First-principles data

RbMgBi (space group P4/nmm) / PET-OMat-S (machine-learned potential) / min. optical phonon freq. at Γ (imag. as negative): 48.70 cm-1
HfZr2N (space group #71) / r2SCAN / min. optical phonon freq. at Γ (imag. as negative): 122.5 cm-1
Cs2CdO2 (space group #139) / PBEsol+D3 / min. optical phonon freq. at Γ (imag. as negative): 47.55 cm-1
Sn2PtS3Se3 (space group #156), under uniaxial strain of +2.4% in the [0001] direction, other dimensions fixed / rVV10 / min. optical phonon freq. at Γ (imag. as negative): 19.26 cm-1
chalcopyrite AgInS2 (space group I-42d), +2% uniaxial strain along [100] / HSE06 / min. optical phonon freq. at Γ (imag. as negative): 38.25 cm-1
YRu2GeAs (space group #107) / r2SCAN / min. optical phonon freq. at Γ (imag. as negative): 120.1 cm-1
Cs2KAuF6 (space group #225), with the lattice vectors of Cs2KCuF6 / PBEsol (remark: doubtful: a missing or small moment may come from starting with too little spin, or none) / min. optical phonon freq. at Γ (imag. as negative): -105.2 cm-1
La3FeIn (space group #99) / PET-OMat-S (machine-learned potential) / min. optical phonon freq. at Γ (imag. as negative): -25.92 cm-1
aluminum orthoniobate (AlNbO4) (space group #65), [100] axis strained uniaxially by -3% / PBEsol / min. optical phonon freq. at Γ (imag. as negative): -132.8 cm-1
Pt2Pd2Mg (space group #71), with the lattice vectors of Pt2Pd2Zn / PBEsol / min. optical phonon freq. at Γ (imag. as negative): 70.54 cm-1
Nb3Si5As (space group #5) / HISS / min. optical phonon freq. at Γ (imag. as negative): 156.5 cm-1
LaAl4AgS8 (space group R3m) / PBEsol / min. optical phonon freq. at Γ (imag. as negative): 34.55 cm-1 / mean high-frequency relative permittivity: 6.790 / direction-averaged n(0): 2.606